{"formula": "ZnAl2O4 spinel", "sg": "Fd-3m, no. 227", "xc": "r²SCAN", "depth of the self-trapped hole's level [eV]": 1.00, "hole self-trapping energy [eV]": 0.225}
{"formula": "Rb2Hg3Br8", "sg": "C2/m", "xc": "r2SCAN+rVV10", "volume [Å³ per atom]": 36.2}
{"formula": "Ag16CdZn7Si8Se32", "sg": "I-4", "case": "(101) surface", "xc": "r²SCAN", "surface energy [J/m²]": 0.31}
{"formula": "La2Ge5", "sg": "Cmmm, no. 65", "xc": "r2SCAN+rVV10", "magnetic moment [μB per atom]": 0.00}